With r2SCAN, we obtain for the 119Sn Mössbauer spectrum of SbSnTi4 [I4mm, tetragonal] an isomer shift at Sn nuclei (CaSnO3 or SnO2 standard) of 1.69 mm/s and an EFG asymmetry parameter η at the Sn site of 0.23.